DFT results

| formula | space group | system | functional | remark | result |
|---|---|---|---|---|---|
| 4H-SiC | P63mc | P on C's site next to interstitial F, 4H polytype, charge 0, on the C site with 4 Si at 1.88 to 1.90 Å, atom: Si with 3 C at 1.87 to 1.90 Å, 1 F at 2.01 Å and 1 P at 2.18 Å, 2.0 Å from the defect | r2SCAN ΔSCF | such values missed their lab check; the frozen core may make Si's shifts 10 to 20% too large | Si 2p core-level shift relative to the same site in the perfect crystal 0.02 eV; Si 2p core-level shift with respect to the site-averaged pristine bulk value 0.04 eV; initial-state term of ΔE_B(Si 2p) (defective minus perfect crystal, same site) 0.12 eV; final-state term of the Si 2p CLS (referenced to the equivalent site in the defect-free bulk) -0.10 eV |
| low-density a-InGaZnO4 model with ρ = 4.75 g·cm⁻³ | - | O atom (bonded to 3 Ga; 2.81 Å from the defect) at interstitial H (charge -1; as H on metal; nearest metals Ga at 1.5 Å, Ga at 3.6 Å, Ga at 3.6 Å and Zn at 3.9 Å) | r²SCAN | not checked against measurements; a learned potential made the glass; usually not the lowest form at this charge; without the cell's charged background, about 0.2 eV higher per unit of positive charge; with the core hole its sign may differ | O 1s BE shift (initial state only) vs. mean O BE of the defect-free film -0.01 eV; initial-state ΔBE(O 1s) vs. the same atom without the defect -0.34 eV |
| clean (111) surface of Pt | - | reaction RuO4 → RuO3* + O* (dissociative adsorption), lateral cell area of 1.07 nm² | RPBE//r2SCAN+rVV10 | r2SCAN+rVV10 missed its lab check on barriers; its electronic state is in doubt | transition-state energy relative to the separated reactants 0.40 eV; reverse reaction barrier 0.48 eV |
| the reaction HCl* → Cl* + H* on Mo(110) precovered with 10.7 O per nm² | - | 1.12 nm² cell | rev-vdW-DF2 | this method missed its lab check on clean surfaces' barriers; an adsorbed state may be short-lived; the layer has a lower arrangement that the search missed; the saddle is mainly another motion than the bond's breaking | forward barrier E_a,fwd, referenced to the adsorbed reactant 0.31 eV |
| F_O defect in a-In-Zn-O (In/Zn = 2/1) | - | mean over sites, Fermi level at the conduction band minimum, against ½F2 and ½O2 | HSE06 (relaxed in HSE06) | a learned potential made the glass; not checked against measurements; some sites trap no further electrons | defect formation energy E^f[X^q] for q = +1 -1.55 eV |
| OH-terminated α-cristobalite SiO2(101) bearing 4.9 single Si–OH groups per square nanometer | - | surface O atom (bonded to Si, and to Mo of the adsorbate; 0.3 Å below the adsorbate-free surface's top heavy atom) beside the adsorbed product of the step O-SiMe3* + MoO2Cl2 → O-MoO2Cl* + SiMe3Cl (earlier: SiMe3(NMe2) binds at O-H and loses NMe2 as HNMe2), adsorption density 0.61 nm⁻² | r2SCAN on r2SCAN+rVV10 geometries | the product may have lower forms | ground-state q_Bader(O) -1.35 e; Bader charge of O with the core hole (hole charge included) -0.80 e |
| gaseous ReO(OMe)⁺ | - | quartet, cation of: methoxooxorhenium | ωB97X-D3(BJ) | - | zero-point vibrational energy (ZPVE) 1.230 eV; harmonic frequency of the softest vibrational mode 55 cm^-1; highest harmonic frequency ω_max 3202 cm^-1 |
| gaseous Si2H5(NiPr2) | - | name: (diisopropylamino)disilane | ωB97X-D3(BJ) | - | maximum Si–H bond length 1.492 Å; interatomic distance d(Si-Si) 2.340 Å |
| reaction TiBr* → Ti* + Br* on Si-terminated C54-TiSi2(111) | - | - | harmonic transition-state theory on r2SCAN+rVV10//rev-vdW-DF2 | the same calculation in rev-vdW-DF2 missed its lab check on barriers | log10 of the rate constant of the forward reaction in s⁻¹ at 200 °C 2.1; log10 of the rate constant of the forward reaction in s⁻¹ at 300 °C 3.9; log10 of the rate constant of the forward reaction in s⁻¹ at 400 °C 5.1; log10 of the reverse reaction rate per site in s⁻¹ at unit coverages and 300 °C 12.8 |
| diamond-cubic germanium | - | substitutional platinum atom (Pt_Ge), neutral, defect concentration 1 × 10²⁰ cm⁻³ | PBEsol (partly with r2SCAN force constants) + T-matrix and Boltzmann transport | the same calculation in r2SCAN missed its lab check; rough, as its electronic state depends on the k-points; the host's gap nearly or wholly closes in this functional; rough, as an atom is too loosely held to be harmonic; the force constants are rough | k_L (T = 200 K) 16.4 W m-1 K-1; k_L (T = 400 K) 11.7 W m-1 K-1; k_L (T = 600 K) 9.10 W m-1 K-1 |
| O-deficient Sc-doped monoclinic Hf0.5Zr0.5O2 (P21/c), 6.25% of cations replaced by Sc, 1.56% of O sites vacant to balance the dopant and 3.12% more vacant and uncompensated | - | unstressed, disorder represented by a single Hf15Zr15Sc2O61 quasirandom cell | LDA | not checked against measurements | computed band gap (counting any defect levels) 1.02 eV |
| amorphous HfO2 surface with an OH density of 6.7 nm⁻² | - | reaction [C5H13O2Si]* + HfCp(NMe2)3 → NMe2* + [C5H13O2Si]Hf(C5H5)(NMe2)2* (HfCp(NMe2)3 = (cyclopentadienyl)tris(dimethylamido)hafnium) at a full inhibitor layer of trimethoxy(propyl)silane (bound by Si(nPr)(OMe)3 + H* → SiC5H13O2* + CH4O; 2.5 per nm²), surface cell area 1.19 nm², p = 10 Pa | transition-state theory on rev-vdW-DF2//r2SCAN+rVV10 | not checked against measurements; from a constrained structure, not a true saddle; one patch of a glass that a learned potential made; the final products' energy is unknown; with estimated vibrations | log10 of the site-normalized net reaction rate in s⁻¹ at 150 °C, with competing channels neglected -39.7; log10 of the site-normalized net reaction rate in s⁻¹ at 250 °C, with competing channels neglected -33.5; log10 of the site-normalized net reaction rate in s⁻¹ at 350 °C, with competing channels neglected -29.2 |
| a free-standing (001) film of 10 cation layers cut from rutile (P42/mnm) TiO2 | - | 2×2 cell, with 4 HCl taken up on each face per 84 Å² cell | LDA on r2SCAN+rVV10 geometries | not checked against measurements; these methods wrongly put other TiO2 phases below rutile | total energy referenced to the bulk P42/mnm rutile phase and isolated HCl molecules (T = 0 K) 31.0 meV per cation |
| the second transition state in the aqueous cleavage of the Zr-O bond of ZrF3-OZr(OH)3 (a cluster model of ZrO2) by H2O2 (keeping its O-O bond) | - | 3 further explicit waters, etchant at 1 mol/L, a path on which the metal first binds the new group; at this point: H transfer | B3LYP-D4/C-PCM | - | length of the Zr–O bond to the leaving group 2.128 Å; modulus of the imaginary frequency ω_i 296 cm^-1 |
| bare amorphous Al2O3 | - | (dimethylamino)trimethylsilane adsorbed, 1.11 nm² cell | rev-vdW-DF2//r2SCAN+rVV10 | this method missed its lab check on desorption; one patch of a glass that a learned potential made | molecular adsorption energy (negative if bound) -1.76 eV |
| adsorbate-free Rh(111) surface | - | ordered monolayer of the thiol C4H10S (R-SH → RS* + ½ H2, R = butyl) | r2SCAN+rVV10 on rev-vdW-DF2 geometries | not checked against measurements; a small difference, which magnifies errors | grafting energy per additional molecule between grafting densities of 4.02 and 4.60 nm⁻² (negative = favourable) -1.9 eV; grafting energy per additional molecule between grafting densities of 4.60 and 5.36 nm⁻² (negative = favourable) -1.5 eV |
| H-covered Si(110) | - | reaction GeH2(g) + H* → GeH3* (insertion in a surface bond) at a surface Si atom, 1.25 nm² cell | transition-state theory on ωB97M-V//r2SCAN+rVV10 with a CCSD(T) cluster correction | not checked against measurements | log10 of the number of barrier crossings per second per free site from the gas at 1 Torr, 800 °C 4.3; log10 of the number of barrier crossings per second per free site from the gas at 1 Torr, 1000 °C 4.2; log10 of the rate coefficient in s⁻¹ for crossing the barrier out of the adsorbed state at 400 °C 11.2; log10 of the rate coefficient in s⁻¹ for crossing the barrier out of the adsorbed state at 600 °C 11.6; log10 of the rate coefficient in s⁻¹ for crossing the barrier out of the adsorbed state at 800 °C 11.9; log10 of the rate coefficient in s⁻¹ for crossing the barrier out of the adsorbed state at 1000 °C 12.0 |
| FeSi-type RuSi | P213 | interstitial F, with the pure elements as reservoirs | r2SCAN with HSE06 band edges | an unsure finite-size correction; a lower state may be missing; not checked against measurements | formation energy ΔE_f with the Fermi level at the center of the bandgap 1.54 eV; favored charge state for the Fermi level at the gap center 1 e |
| bare TiN(100) surface | - | reaction [C5H7O2]* + Hf(NMe2)4 → NMe2* + [C5H7O2]Hf(NMe2)3* (Hf(NMe2)4 = tetrakis(dimethylamido)hafnium) at a full inhibitor layer of acetylacetone (enol) (bound by Hacac → C5H7O2* + ½ H2; 3.4 per nm²), surface cell area 1.78 nm², p = 10 Pa | transition-state theory on r2SCAN+rVV10 | not checked against measurements; from a constrained structure, not a true saddle; its electronic state is in doubt; the final products' energy is unknown; with estimated vibrations | log10 of the site-normalized net reaction rate in s⁻¹ at 150 °C, with competing channels neglected -42.0; log10 of the site-normalized net reaction rate in s⁻¹ at 250 °C, with competing channels neglected -35.4; log10 of the site-normalized net reaction rate in s⁻¹ at 350 °C, with competing channels neglected -30.9 |
| inward transport of atomic carbon at the Mo3Si (110) facet terminated by silicon | - | 1.5 C atoms/nm², from the lowest-energy site within 2.15 Å below the surface to the lowest-energy site at a depth of 2.15–4.3 Å | rev-vdW-DF2 | not checked against measurements | effective barrier for the overall process, ZPE not included 1.67 eV; shift in activation energy due to zero-point vibrations -0.02 eV; ν_0(300 °C) 6.3e+12 s⁻¹ |
| AlI3(ads) on IrAl(110) with Al/Ir termination | - | - | rev-vdW-DF2 | - | minimum adsorbate–surface Al–Ir distance 2.40 Å; shortest adsorbate-surface Al-Al bond length 3.15 Å; minimum adsorbate–surface I–Ir distance 2.77 Å; minimum adsorbate–surface I–Al distance 3.22 Å; maximum Al-I bond length within the adsorbate 2.93 Å |
| β-silicon nitride | - | substitutional germanium impurity at the silicon site complexed with hydrogen at an interstitial site (Ge_Si–H_i), ground-state structure at each charge state q | DD-r2SCAN | not checked against measurements | (1-/1+) CTL above the VBM 3.61 eV; pressure coefficient of ε(+1/-1) − E_V 0 meV/GPa; pressure dependence of the (+1/-1) level depth below E_C, d(E_C − E_T)/dP 14 meV/GPa |
| In-Ga-Zn oxide (amorphous, 2:1:2 metal atomic ratio) | - | H atom (neighbours In at 1.93 Å (which has 4 O), In at 2.05 Å (5 O); nearest O at 2.58 and 2.70 Å) at an O vacancy holding two H (charge 0; as two H on metals; the missing O was bonded to 2 In and 2 Zn; nearest metals In at 2.2 Å, In at 2.2 Å, Zn at 2.6 Å, Zn at 3.1 Å and In at 3.7 Å) | LAK on r2SCAN geometries | such values missed their lab check, which had only other elements; a learned potential made the glass | electric quadrupole coupling constant C_Q of the ²H nucleus -0.028 MHz; EFG tensor asymmetry 0.59 |
| H-adsorbed Ni(111) (θ = 1.6 H/nm², initially adsorbate-free surface) | - | reaction H(g) → H(surface), A = 0.62 nm² per surface cell | RPBE//r2SCAN+rVV10 | r2SCAN+rVV10 missed its lab check | mean ΔE_rxn from zero up to this coverage -2.65 eV |
| In-Ga-Zn oxide (amorphous, 1:1:2 metal atomic ratio) | - | metal atom (of those within 4 Å) whose 1s level changes most at an O vacancy (charge +2) | LAK ΔSCF on r2SCAN geometries | not checked against measurements; a learned potential made the glass; without the cell's charged background, about 0.2 eV higher per unit of positive charge; some sites aren't minima in HSE06; most sites include a lasting rearrangement of the glass | average Ga 2p chemical shift at 4 gallium sites from the mean gallium binding energy in the defect-free film 0.53 eV; Ga 2p CLS (min. of 4 Ga sites, site BE minus average Ga BE in the defect-free film) 0.26 eV; Ga 2p chemical shift with respect to the average Ga 2p binding energy in the defect-free film, highest of 4 sites where that atom is gallium 1.03 eV |
| Ga0.75Sc0.25N in the NaCl (B1) structure containing 12.5% gadolinium on the metal sites | - | unstressed, disorder represented by a single Ga30Sc12Gd6N48 quasirandom cell | r2SCAN+rVV10 | this method missed its lab check | relative energy (wurtzite phase = 0) 369.8 meV per formula unit |
| single N atom inserted into amorphous Ta4N5 | - | single cell, highest saddle point on the lowest-barrier percolation path, Ta neighbors at 1.87, 1.93 and 2.06 Å, no ZPE correction | r²SCAN | not checked against measurements; an unconverged hop may be higher; exchange with the host's own atoms wasn't searched, and may be easier; for H in metallic glasses such barriers are mostly above the measured ones; a learned potential made the glass | activation energy Q_p for permeation from gaseous N2 on a per-atom basis 1.99 eV |
| the gas-phase ion-pair formation e⁻ + GeMe(SiH3) → GeMe⁺ + SiH3⁻ + e⁻ | - | - | ωB97M-V//ωB97X-D3(BJ) | not checked against measurements | thermodynamic energy threshold E_thr at 0 K 7.85 eV |
| the gas-phase dissociative ionization e⁻ + MoH2Cl3 → MoH2Cl2 + Cl⁺ + 2 e⁻ | - | - | ωB97M-V//ωB97X-D3(BJ) | not checked against measurements | thermodynamic energy threshold E_thr at 0 K 16.20 eV |
| gaseous CuCl(NCMe)⁺ | - | doublet, cation of: (acetonitrile)chlorocopper | ωB97X-D3(BJ) | - | r(Cu-Cl) 2.045 Å; r(Cu-N) 1.893 Å; Cl–Cu–N angle 165 ° |
| a 2-atom Mo cluster on monolayer MoSe2 | - | lowest flat-lying form | r2SCAN+rVV10 | - | d_min(Mo-Mo) in the cluster 2.02 Å; nearest-neighbour distance to surface Se 2.72 Å; Σq_Bader over the cluster atoms 0.51 e; cluster-projected net spin moment, Hirshfeld scheme 0.2 μ_B; E_adh, frozen free-cluster reference (positive = bound) 1.34 eV |
| bare Cu(111) slab | - | F atom (bonded to C; one of 3 alike) of intact adsorbed CF3, adsorption density 1.14 nm⁻² | r2SCAN ΔSCF on r2SCAN+rVV10 geometries | not checked against measurements | chemical shift of the fluorine 1s binding energy relative to fluorine bonded to hydrogen in HF vapour, corrected by adding the work function of the adsorbate-free surface -3.60 eV; F 1s CLS in the initial-state approximation, relative to F bonded to H in gas-phase HF, after addition of the adsorbate-free slab's work function 0.55 eV; electronic relaxation part of the work-function-corrected fluorine 1s XPS shift vs. F attached to H in HF vapour (Φ of the adsorbate-free surface added) -4.15 eV |